formula	symmetry	system	method	N(E) within ~0.4 eV of E_F [states/eV per atom]
La2CoPdC	P4/mmm	neutral Pd-on-Co antisite (Pd_Co), 30-site supercell	HSEsol	0.383
La2Zn3Ge	Pmm2	Ag on the Zn site (Ag_Zn) (next to 2 Ge and 1 Zn), on 1 of 12 sublattice sites	r2SCAN+D3(BJ)-ATM+SOC	0.743
TiTa5C3	R3	-	r2SCAN+SOC	0.429
NbSi4C5	P3m1	Bi on the Nb site (Bi_Nb), on 1 of 7 sublattice sites	r2SCAN meta-GGA	0.185